First-principles data

When Hf on the Y site in cubic yttrium(III) oxide (charge 0, spin 1/2, on the Y site with 6 O at a mean 2.28 Å, about C1 symmetry, nucleus: Y with 6 O at 2.27 to 2.36 Å, 3.82 Å from the atom with the most spin) is calculated with r²SCAN on HSE06 geometries (remark: hardly checked against measurements for such a metal; the orbital term is left out, and may be large; the isotropic part lacks core polarization), the isotropic part of the ⁸⁹Y hyperfine tensor is -27.0 MHz and the ⁸⁹Y uniaxial hyperfine constant (A∥ − a_iso)/2 is -1.31 MHz.
We ran r²SCAN on HSE06 geometries on a La–Y defect pair (La(Al)–Y(Al)) in sapphire (aluminium oxide) (charge +2, spin 1, about C1 symmetry, nucleus: Y with 9 O at 2.03 to 2.83 Å, part of the defect, 6.12 Å from the atom with the most spin) (remark: the isotropic part lacks core polarization) and found that its isotropic part of the ⁸⁹Y hyperfine tensor is 1.74 MHz and its ⁸⁹Y uniaxial hyperfine constant (A∥ − a_iso)/2 is -0.24 MHz.
We ran PBEsol on HSE06 geometries on an Y–vacancy defect pair (Y(Hf)–V(O)) in HfSiO4 (hafnium orthosilicate) (I41/amd, No. 141) (charge 0, spin 1/2, about Cs symmetry, nucleus: Y with 7 O at 2.17 to 2.36 Å, part of the defect, 3.66 Å from the atom with the most spin) (remark: this charge is never the stable one; the isotropic part lacks core polarization) and found that its isotropic part of the ⁸⁹Y hyperfine tensor is -12.2 MHz and its ⁸⁹Y uniaxial hyperfine constant (A∥ − a_iso)/2 is -2.45 MHz.
We ran DD-PBE0 on HSE06 geometries on an Y–Zr defect pair (Y(Hf)–Zr(Hf)) in HfO2 (hafnium dioxide) (Pca21, No. 29) (charge +1, spin 1, about C1 symmetry, nucleus: Y with 7 O at 2.14 to 2.42 Å, part of the defect, 4.63 Å from the atom with the most spin) (remark: the electron may be partly the host's own; the isotropic part lacks core polarization) and found that its isotropic part of the ⁸⁹Y hyperfine tensor is -1.05 MHz and its ⁸⁹Y uniaxial hyperfine constant (A∥ − a_iso)/2 is -0.65 MHz.
We ran HSE06 on an Y–H defect pair (Y(Ti)–H(i)) in anatase titania (I41/amd, No. 141) (charge +1, spin 1/2, about Cs symmetry, nucleus: Y with 6 O at 2.14 to 2.34 Å, part of the defect, 2.34 Å from the atom with the most spin) (remark: a lower, rearranged state exists; the isotropic part lacks core polarization) and found that its isotropic part of the ⁸⁹Y hyperfine tensor is 4.81 MHz and its ⁸⁹Y uniaxial hyperfine constant (A∥ − a_iso)/2 is -0.45 MHz.
We ran DD-PBE0 on HSE06 geometries on a Ge–Y defect pair (Ge(La)–Y(La)) in hexagonal lanthanum(III) oxide (P-3m1, No. 164) (charge 0, spin 1/2, about Cs symmetry, nucleus: Y with 7 O at 2.24 to 2.55 Å, part of the defect, 3.41 Å from the atom with the most spin) (remark: this charge is never the stable one; the isotropic part lacks core polarization) and found that its isotropic part of the ⁸⁹Y hyperfine tensor is -2.20 MHz and its ⁸⁹Y uniaxial hyperfine constant (A∥ − a_iso)/2 is -0.11 MHz.
We ran HSE06 on Sc on Hf's site next to Y on Zr's site in HfZrO4 (Pc) (polar orthorhombic phase, Hf and Zr in alternate (001) planes, charge -1, spin 1/2, about C1 symmetry, nucleus: Y with 8 O at 2.15 to 3.07 Å, part of the defect, 2.37 Å from the atom with the most spin) (remark: this charge is never the stable one; the isotropic part lacks core polarization) and found that its isotropic part of the ⁸⁹Y hyperfine tensor is 1.99 MHz and its ⁸⁹Y uniaxial hyperfine constant (A∥ − a_iso)/2 is -0.52 MHz.